First-principles data

LDA predicts that the (11-20) surface of InCrO2 in R-3m (6.0 Å film) (remark: doubtful) has a density of states N(E) averaged over approximately E_F ± 0.2 eV of 0.400 states/eV per atom.

PBEsol gives neutral antisite In on the Ga sublattice in monoclinic In6Ga in C2/m (28-site supercell) a density of states N(E) averaged over approximately E_F ± 0.4 eV of 0.463 states/eV per atom.